| Crystal | Space group | Functional | Result |
|---|---|---|---|
| HfAg4 | I4/m | r2SCAN meta-GGA | electrons per atom (filled shells, Hf 5d) 3.2; band centre from the Fermi level (filled shells, Hf 5d) -2.88 eV; electrons per atom (filled shells, Ag 4d) 9.8; band centre from the Fermi level (filled shells, Ag 4d) -5.68 eV |
| ZnGa3Al4 | Pmna | r2SCAN meta-GGA | electrons per atom (filled shells, Zn 3d) 9.9; band centre from the Fermi level (filled shells, Zn 3d) -7.96 eV; electrons per atom (filled shells, Ga 4s) 1.2; band centre from the Fermi level (filled shells, Ga 4s) -5.81 eV; electrons per atom (filled shells, Ga 4p) 2.2; band centre from the Fermi level (filled shells, Ga 4p) -4.53 eV |
| CuAl2 | Pnma | r2SCAN meta-GGA | electrons per atom (filled shells, Cu 3d) 9.7; band centre from the Fermi level (filled shells, Cu 3d) -4.36 eV; electrons per atom (filled shells, Al 3p) 2.3; band centre from the Fermi level (filled shells, Al 3p) -4.34 eV |
| HfZnSi | Pnma | r2SCAN meta-GGA | electrons per atom (filled shells, Hf 5d) 3.5; band centre from the Fermi level (filled shells, Hf 5d) -2.87 eV; electrons per atom (filled shells, Zn 3d) 9.9; band centre from the Fermi level (filled shells, Zn 3d) -8.38 eV; electrons per atom (filled shells, Si 3p) 3.4; band centre from the Fermi level (filled shells, Si 3p) -4.19 eV |